Within optB88-vdW//rev-vdW-DF2, the reaction NbI* → Nb* + I* on Si-terminated NbSi2(10-12) (remark: the same calculation in rev-vdW-DF2 missed its lab check) is found to have an activation energy (E_a) relative to the adsorbed reactant state of 0.83 eV.

Within r2SCAN meta-GGA, an interstitial O2 molecule in amorphous InGaZnO4 (cooled at 270 K/ps) (at a site beside a void where it rests at charge 0 as a triplet O2 molecule, with O bonded to no metal, and O bonded to In at 2.59 Å, Fermi level at the conduction band minimum, against O2 gas) (remark: a learned potential made the glass; not checked against measurements, and a related check on crystals missed; without dispersion; one site in one model) is found to have a ΔE_f (charge 0) of 0.11 eV and a ΔE_f (charge -1) of -0.72 eV.

Within HSE06-D3(BJ)//r²SCAN+rVV10, the etch step (*O)3Si(OH) + HF(g) + NH3(g) → (*O)3SiF + H2O(g) + NH3(g) (HF replacing OH, with NH3 as the proton's relay) on amorphous SiO₂ surface bearing 4.1 OH per square nanometre (1.45 nm² cell, Si site starting with 1.59, 1.61, 1.64 and 1.65 Å bonds to O) (remark: not checked against measurements; one patch of a glass that a learned potential made; one site of one small amorphous model; the surface is metastable, as it has a lower form) is found to have a total co-adsorption energy of the two molecules in the initial state, negative for binding of -1.75 eV, a ΔE (separated reactants → separated products) of -0.29 eV, a ΔE from separated reactants to adsorbed products, prior to desorption of -1.49 eV and a desorption energy of the two gaseous products together of 1.21 eV.

Sr-site-substituted SrTiO₃ in the perovskite structure (3 Ba per 4 f.u.) (lowest arrangement found, (001) film at 0% biaxial strain, space group Pm, pseudocubic axes a ≤ b) was studied in DFT (PBEsol) (remark: not checked against measurements; for one orientation of the dopants; the cell is polar, so this may be a frozen ferroelectric's response; omits the quantum motion that keeps real SrTiO3 non-polar; includes local shifts around the defects), where its polarization estimated from nominal ionic charges equals 20.9 μC/cm2.

An In atom (neighbours O at 2.08, 2.10, 2.14, 2.18 and 2.41 Å; nearest metal Zn at 3.23 Å; 2.12 Å from the defect) at an O vacancy (charge +2; the missing O was bonded to 1 In, 1 Ga and 1 Zn; nearest metals Ga at 1.9 Å, In at 2.1 Å, Zn at 2.3 Å, Zn at 3.2 Å and Zn at 3.3 Å) in amorphous InGaZnO_x (In/Ga/Zn molar ratio 1/1/4) was studied in LAK ΔSCF on r²SCAN geometries (remark: not checked against measurements; a learned potential made the glass; includes a lasting rearrangement of the glass; without the cell's charged background, about 0.2 eV higher per unit of positive charge), where its In 3d XPS binding energy shift vs. the mean over In atoms in the defect-free film equals 0.49 eV.

Within transition-state theory on optB88-vdW//r²SCAN+rVV10, tetrakis(ethylmethylamido)hafnium adsorbed on a full inhibitor layer of acetic acid (bound by AcOH + NH2* → C2H3O2* + NH3; 4.3 per nm²), less one molecule per cell, on amorphous Si3N4 with 4.3 NH2 and 4.3 NH per nm² (1.16 nm² cell) (remark: not checked against measurements; crowded by its periodic images; one patch of a glass that a learned potential made; the slab has a lower form; with estimated vibrations) is found to have an activation energy for molecular desorption from the Arrhenius equation at 250 °C of 1.39 eV, a log10 k_des (k_des in s⁻¹) for desorption of the intact molecule at 150 °C of 5.7, a log10 k_des (k_des in s⁻¹) for desorption of the intact molecule at 250 °C of 8.9 and a log10 k_des (k_des in s⁻¹) for desorption of the intact molecule at 350 °C of 11.0.

The reaction Ga* + 3 F* + Hacnac(g) → Ga vacancy + GaF2(acnac)(g) + HF(g) (acnac = 4-iminopent-2-en-2-olate) at a top Ga atom (originally bonded to 3 F and 2 O) on fluorinated β-Ga₂O₃(010) with 11.6×10¹⁴ F/cm² (1.37 nm² slab cell) was studied in HSE06-D3(BJ)//r²SCAN+rVV10 (remark: r2SCAN+rVV10 missed its lab check on which materials etch; the surface is metastable, as it has a lower form), where its ΔE_overall per atom removed equals 3.20 eV.

A surface Si atom (bonded to 3 Ge, and to Cl of the adsorbate; 0.5 Å below the adsorbate-free surface's top heavy atom) beside reacted SiHCl3 (split into Cl2HSi (on Ge) and Cl (on Si)) on clean Si₀.₅Ge₀.₅(100)-p(2×2) with buckled dimers (adsorbed at an areal density of 0.82/nm²) was studied in r²SCAN on r²SCAN+rVV10 geometries (remark: one random arrangement of the alloy; other products may be lower), where its ground-state q_Bader(Si) equals 0.93 e and its final-state Bader charge of Si, including the core-hole charge equals 0.11 e.

Within RPBE//rev-vdW-DF2, CpH(ads) → Cp(ads) + H(ads) on Rh(211) is found to have an activation energy (E_a) relative to the adsorbed reactant state of 0.74 eV and a TS energy vs. gas-phase reactant of -0.79 eV.

Within r²SCAN-D4//ωB97X-D3(BJ), the reaction of TiI₄ with N₂H₄ to form Ti(NH₂NH)I₃ and HI in the gas phase (remark: the same calculation in ωB97M-V missed its lab check on activation energies) is found to have a H(TS) − ΣH(isolated starting reactants) at 298 K for step 2 of 2 on the singlet path of -33.6 kJ/mol.

Within r²SCAN-D4//ωB97X-D3(BJ), the gas-phase dissociative ionization e⁻ + GaH3(NCMe) → GaH3⁺ (as loosely held pieces) + MeCN + 2 e⁻ (NCMe: acetonitrile) (remark: not checked against measurements) is found to have a thermochemical threshold E_th(0 K) of 10.80 eV.

Within r2SCAN meta-GGA, InGaZnO4 (R3m) with Zr on 4% of the Ga sites (4.9×10²⁰ cm⁻³) (crystal with Ga and Zn in separate layers, periodic array of neutral dopants, at the undoped r2SCAN lattice, no spin-orbit coupling) (remark: not checked against measurements) is found to have a Fermi level relative to the conduction band minimum in the rigid-band model of the undoped host with the same number of electrons of 0.788 eV and a DOS at the Fermi level in the rigid-band approximation (undoped host, same electron density) of 1.1e+21 per eV per cm³.